Computed values

compound  symmetry  method  result
CuIn3  Pnma  r2SCAN  interband ε2 (3 eV) 5.7; interband ε2 (5 eV) 2.4
Sc4Pd3Ga16  P4/mmm  r2SCAN  interband ε2 (0.5 eV) 40; interband ε2 (0.75 eV) 44; interband ε2 (1 eV) 39; interband ε2 (1.25 eV) 41; interband ε2 (1.5 eV) 44; interband ε2 (2 eV) 33
La2Rh4GaP3  P-4m2  r2SCAN  interband ε2 (0.5 eV) 52; interband ε2 (0.75 eV) 35; interband ε2 (1 eV) 28; interband ε2 (1.25 eV) 25; interband ε2 (1.5 eV) 19; interband ε2 (2 eV) 14
Ba4AgTi3O12  Im-3m  r2SCAN  interband ε2 (3 eV) 1.8; interband ε2 (5 eV) 5.7
La2InSb  Cmcm  r2SCAN+rVV10  interband ε2 (0.5 eV) 14; interband ε2 (0.75 eV) 13; interband ε2 (1 eV) 12; interband ε2 (1.25 eV) 13; interband ε2 (1.5 eV) 12; interband ε2 (2 eV) 14
Pt12Cu3Al  P4/mmm  r2SCAN  interband ε2 (0.5 eV) 132; interband ε2 (0.75 eV) 81; interband ε2 (1 eV) 67; interband ε2 (1.25 eV) 37; interband ε2 (1.5 eV) 30; interband ε2 (2 eV) 21
Sc4GaN2S  P-6m2  r2SCAN  interband ε2 (0.5 eV) 16; interband ε2 (0.75 eV) 16; interband ε2 (1 eV) 14; interband ε2 (1.25 eV) 20; interband ε2 (1.5 eV) 10; interband ε2 (2 eV) 9.3
YRh3  R-3m  r2SCAN  interband ε2 (3 eV) 17; interband ε2 (5 eV) 7.0